## H_i in a-In-Ga-Mg-O (In:Ga:Mg = 1:1:1)
DFT-r2SCAN results
remark: a learned potential made the glass; not checked against measurements; the RPA puts such levels lower in energy; some of its traps are shallow in r2SCAN, and may ionise in a larger cell
standard deviation over sites of the transition level (+1/-1): 0.21 eV
standard deviation over sites of the transition level (+1/-1, after any downhill hop at each charge): 0.18 eV

## H_i defect in amorphous In-Si oxide, cation ratio In:Si = 14:1
HISS results
remark: a learned potential made the glass; not checked against measurements
standard deviation over sites of the transition level (+1/-1, counting only the hydride at -1): 0.19 eV

## O_i in a-In-Ga-Zn-O (In:Ga:Zn = 1:3:6)
DFT-r2SCAN results
remark: a learned potential made the glass; not checked against measurements, and a related check on crystals missed
standard deviation over sites of the transition level (0/-2): 0.15 eV

## an O vacancy in amorphous Ga-Sn-Zn oxide (Ga:Sn:Zn = 1:2:4)
HISS results
remark: a learned potential made the glass; not checked against measurements; some of its traps are shallow in r2SCAN, and may ionise in a larger cell
standard deviation over sites of the transition level (+2/0): 0.58 eV
standard deviation over sites of the transition level (+2/0, after any downhill hop at each charge): 0.44 eV
standard deviation over sites of the transition level (+2/0, with both charges kept at one site): 0.31 eV

## H_i defect in amorphous In-Ta oxide, cation ratio In:Ta = 5:1
DD-PBE0 results
remark: a learned potential made the glass; not checked against measurements; single trapped electrons weren't searched, and may be lower in hybrids; some of its traps are shallow in r2SCAN, and may ionise in a larger cell
standard deviation over sites of the transition level (+1/-1): 0.25 eV
standard deviation over sites of the transition level (+1/-1, after any downhill hop at each charge): 0.24 eV

## F on O's site in amorphous Ga2O3
HSE06 (relaxed in HSE06) results
remark: a learned potential made the glass; not checked against measurements
standard deviation over sites of the transition level (+1/-1): 0.18 eV